Calculated properties

r2SCAN predicts that a neutral Nb-on-Pd antisite (Nb_Pd) (site 3 of 4) in YNb2Pd9 in No. 123 (24-atom supercell) has a mean outward shift of the defect site's first shell of neighbours of 0.029 Å and a largest shift of a host atom of 0.065 Å. r2SCAN predicts that a neutral vacancy on the I sublattice (V_I) in beta-Ag2CdI4 in No. 121 (35-atom supercell) has a mean outward shift of the defect site's first shell of neighbours of 1.306 Å and a largest shift of a host atom of 1.893 Å. r2SCAN+D3(BJ) gives a neutral vacancy on the S sublattice (V_S) (site 2 of 5) in TaW3S5Se3 in No. 6 (24-atom supercell) a mean outward shift of the defect site's first shell of neighbours of -0.034 Å and a largest shift of a host atom of 0.058 Å. r2SCAN gives a neutral Pt-on-As antisite (Pt_As) in YPt5As in No. 123 (28-atom supercell) a mean outward shift of the defect site's first shell of neighbours of 0.066 Å and a largest shift of a host atom of 0.066 Å. r2SCAN gives a neutral Sc vacancy in La2ScZrAs4 in P2/m (32-atom cell) a mean outward shift of the defect site's first shell of neighbours of 0.057 Å and a largest shift of a host atom of 0.078 Å. r2SCAN gives a neutral vacancy on the Mg sublattice (V_Mg) (site 2 of 2) in Ca2Mg5As3N2 in No. 139 (24-atom supercell) a mean outward shift of the defect site's first shell of neighbours of 0.085 Å and a largest shift of a host atom of 0.289 Å. r2SCAN gives a neutral vacancy on the Al sublattice (V_Al) in ordered In0.25Ga0.5Al0.25P in No. 156 (32-atom supercell) a mean outward shift of the defect site's first shell of neighbours of 0.025 Å and a largest shift of a host atom of 0.350 Å. r2SCAN gives a neutral vacancy on the Ta sublattice (V_Ta) (next to 7 Ta and 7 W) in Ta7W5 in No. 65 (24-atom supercell) (remark: doubtful: the result may have an error that comes from the set-up or the analysis) a mean outward shift of the defect site's first shell of neighbours of -0.026 Å. r2SCAN predicts that a neutral Pt-on-Zr antisite (Pt_Zr) in ZrPt6Cu in No. 123 (32-atom supercell) has a mean outward shift of the defect site's first shell of neighbours of -0.012 Å and a largest shift of a host atom of 0.023 Å. r2SCAN predicts that a neutral vacancy on the P sublattice (V_P) (next to 6 Ru and 3 Zr) in ZrRuP in No. 157 (27-atom supercell) has a mean outward shift of the defect site's first shell of neighbours of -0.036 Å and a largest shift of a host atom of 0.471 Å. r2SCAN+D3(BJ) predicts that a neutral Te-on-Se antisite (Te_Se) (site 2 of 2) in Hf3Se2Te4 in No. 156 (36-atom supercell) has a mean outward shift of the defect site's first shell of neighbours of 0.066 Å and a largest shift of a host atom of 0.077 Å. PBEsol gives a neutral Co-on-Zn antisite in ScCoZn in P31m (27-atom cell) a mean outward shift of the defect site's first shell of neighbours of -0.162 Å and a largest shift of a host atom of 0.243 Å. r2SCAN predicts that a neutral vacancy on the O sublattice (V_O) in BaSr2InO in No. 123 (30-atom supercell) has a mean outward shift of the defect site's first shell of neighbours of 0.148 Å and a largest shift of a host atom of 0.179 Å. r2SCAN gives a neutral vacancy on the O sublattice (V_O) (site 8 of 8) in Sc3Cd2InO8 in No. 8 (28-atom supercell) a mean outward shift of the defect site's first shell of neighbours of -0.151 Å and a largest shift of a host atom of 0.324 Å. r2SCAN predicts that a neutral vacancy on the Sb sublattice (V_Sb) (site 1 of 2) in Pd12CuSb3 in No. 123 (32-atom supercell) has a mean outward shift of the defect site's first shell of neighbours of -0.013 Å and a largest shift of a host atom of 0.141 Å. r2SCAN predicts that a neutral Zr-on-Ag antisite (Zr_Ag) (site 2 of 2) in Cs2Ag2ZrS3Se in No. 1 (36-atom supercell) has a mean outward shift of the defect site's first shell of neighbours of -0.078 Å and a largest shift of a host atom of 0.139 Å.